| formula | case | method | remark | migration energy for long-range transport measured from the global-minimum site, charge state +1 [eV] |
|---|---|---|---|---|
| H_i defect in amorphous In-Ga-Sn oxide, cation ratio In:Ga:Sn = 4:1:1 | structure 4, 155 atoms per cell | DD-PBE0 | a learned potential made the glass; the activation energy is too high, to judge by measurements on In-Ga-Zn oxides | 1.62 |
| interstitial H in amorphous In-Hf oxide (In:Hf = 5:1) | mean over samples | HISS | a learned potential made the glass; the activation energy is too high, to judge by measurements on In-Ga-Zn oxides | 1.49 |
| interstitial H in amorphous In-Si-Zn oxide (In:Si:Zn = 3:1:2) | 145-atom sample no. 1 | HSE06 | a learned potential made the glass; the activation energy is too high, to judge by measurements on In-Ga-Zn oxides | 1.28 |
| interstitial H in amorphous In-Ga-Zn oxide (In:Ga:Zn = 2:2:1) | 168-atom sample no. 7 | HISS | a learned potential made the glass; the activation energy is too high, to judge by measurements | 1.25 |
| H_i defect in amorphous In-Ga-Zn oxide, cation ratio In:Ga:Zn = 1:2:1 | structure 6, 171 atoms per cell | DD-PBE0 | a learned potential made the glass; the activation energy is too high, to judge by measurements | 1.00 |